Task: estimate the DFT (PBEsol) result for adsorbed atomic I on the (100) surface of Cu (Fm-3m) (unreconstructed, with the step along [011], on the vicinal (9 -1 1) surface with terraces 11.4 Å wide, one I per 7.6 Å of step, with I at the step, bonded to 2 Cu of the step's edge and 1 Cu of the step's foot) (remark: not checked against measurements).
Answer: energy relative to its best terrace site 0.10 eV

Task: estimate the r2SCAN+rVV10 on rescaled PBEsol geometries result for O atom adsorption on the (111) surface of aluminium (Fm-3m, no. 225) (unreconstructed vicinal (332), close-packed B-type steps (triangular microfacet), terrace width 13.1 Å, one O per 8.5 Å of step length, O in an fcc site at the step, bound to 2 step-edge and 1 terrace Al) (remark: not checked against measurements).
Answer: energy relative to its best terrace site 0.08 eV

Task: estimate the DFT (PBEsol) result for adsorbed atomic Si on the (110) surface of Mo (Im-3m) (unreconstructed, with the step along [1-11], on the vicinal (5 4 -1) surface with terraces 11.5 Å wide, one Si per 8.1 Å of step, with Si at the step, bonded to 2 Mo of the step's foot, 1 Mo of the terrace and 1 Mo of the step's edge) (remark: not checked against measurements).
Answer: energy relative to its best terrace site -0.81 eV

Task: estimate the r2SCAN+rVV10 on rescaled PBEsol geometries result for Cl atom adsorption on the (111) surface of cobalt metal (Fm-3m, no. 225) (unreconstructed vicinal (332), close-packed B-type steps (triangular microfacet), terrace width 11.3 Å, one Cl per 7.3 Å of step length, Cl in an fcc site at the step, bound to 2 step-edge and 1 terrace Co) (remark: not checked against measurements).
Answer: energy relative to its best terrace site -0.20 eV